## W4S7Se (space group P3m1), at p = 0.5 GPa
PBE results
harmonic mean of the directional hole effective masses: 0.771 m₀

## Ca3AsSb (space group Pmm2), +1% (001) biaxial strain
vdW-DF-cx results
remark: doubtful
harmonic mean of the directional hole effective masses: 0.673 m₀